{"formula": "rhombohedral Pd3Te8", "sg": "R-3, No. 148", "case": "under 2 GPa pressure", "xc": "MACE-MPA-0 (machine-learned potential)", "volume [Å³ per atom]": 25}